Calculated properties

Crystal	Space group	Theory	Heat of formation [eV atom⁻¹]
monoclinic ThCoAl	C2/m, No. 12	r²SCAN	-0.43